We ran AMSET without the carriers' screening of phonons (r2SCAN's bands fitted to HSE06's, with spin-orbit coupling) on MgSb2Te4 [R-3m] (temperature: 300, bands: hse06, carriers: electrons, doping: 19) and found that its Seebeck coefficient calculated with AMSET at 300 K and an electron concentration of 10¹⁹ cm⁻³ is -193 uV/K, its peak n-type thermoelectric power factor S²σ at 300 K from AMSET is 31.5 μW/(cm K²), its (S²σ)_max along the best-performing axis (n-type, T = 300 K, AMSET) is 37.2 μW/(cm K²), its n-type power factor anisotropy at 300 K (AMSET, best-axis peak over worst-axis value at the same doping) is 1.1 and its peak n-type ZT at 300 K with an assumed lattice thermal conductivity is 0.30.